First-principles data

With PBEsol on HSE06 geometries, we obtain for the complex formed by La incorporated on the Zr sublattice and an O vacancy in monoclinic zirconium dioxide (charge +2, spin 1/2, on the O site with 3 Zr at a mean 2.09 Å, about C1 symmetry, nucleus: Zr with 6 O at 1.98 to 2.15 Å, 2.15 Å from the atom with the most spin) (remark: the isotropic part lacks core polarization) a ⁹¹Zr anisotropic hyperfine coupling constant b (A∥ = a + 2b) of 0.00 MHz.